Computed values

HSE06 predicts that antiperovskite SnCa3O (space group Pm-3m) (+2.25% biaxial strain in the (110) plane, other dimensions held) (remark: without LO-TO splitting) has a highest phonon wavenumber at q = 0 (without LO–TO splitting) of 278 cm^-1.